Computed values

Crystal, Symmetry, Theory, Remark, Energy of mixing from CaRu2O6 and CaRu2S6 in the P-31m structure [meV/atom]
CaRu2S5O, Cm, r2SCAN, doubtful: it includes the strain energy of another functional's geometry, 31.48